Computed values

| formula | symmetry | functional | Hill shear modulus [GPa] | aggregate Young's modulus Y (VRH) [GPa] | elastic tensor component C11 [GPa] | elastic tensor component C12 [GPa] | elastic tensor component C13 [GPa] |
|---|---|---|---|---|---|---|---|
| CsPbO6I | P312 | DFT (PBEsol) | 17.41 | 45.98 | 111.6 | 65.86 | 15.95 |